r²SCAN run on orthorhombic CsMgNpS3 (#63) finished: maximum local magnetic moment = 3.68 μ_B, saturation magnetization = 0.26 T, energy gain of the FM state over the most stable alternative spin configuration = 3 meV per magnetic atom